Compound & Space group & System & Method & Remark & Result \\
\hline
NbMo4SSe9 & Cm & sheet, 2 layers & LDA & doubtful & work function 5.8 eV \\
ilmenite NiTiO3 & R-3 & Ta substituting for Ni, 1 in 8 & r2SCAN & not the ground state & net spin moment of the cell 11 μB; largest spin moment on one atom 1.603 μB \\